Simulation summary

CdK2GeS4 (I-4) | r2SCAN | a 7.200 Å | c 8.348 Å | mass density 3.004 g cm⁻³ | average distance from each atom to its closest neighbor 2.516 Å
ordered Mg0.75Zn0.25O (P4/mmm) | r2SCAN | a 2.984 Å | c 8.430 Å | mass density 4.476 g cm⁻³ | average distance from each atom to its closest neighbor 2.098 Å | shortest center-to-vertex distance in the O coordination polyhedron 2.082 Å | longest O bond length in the first coordination shell 2.133 Å
RuWV4 (P4/mmm) | r2SCAN | a 2.999 Å | c 9.078 Å | mass density 9.940 g cm⁻³ | average distance from each atom to its closest neighbor 2.597 Å | average distance from V to its 14 nearest neighbors 2.776 Å
Cu3Au-type InPt3, +2.25% strain applied along the [111] axis | r2SCAN | a 4.027 Å | mass density 17.81 g cm⁻³ | average distance from each atom to its closest neighbor 2.820 Å | shortest center-to-vertex distance in the In coordination polyhedron 2.820 Å | longest In bond length in the first coordination shell 2.875 Å | mean ε_trans -0.667 %; vs lab value: unstrained InPt3 (Cu3Au type, Pm-3m): a = 3.99 Å; unstrained InPt3 (yixunite, Pm-3m): density 18.33 g/cm³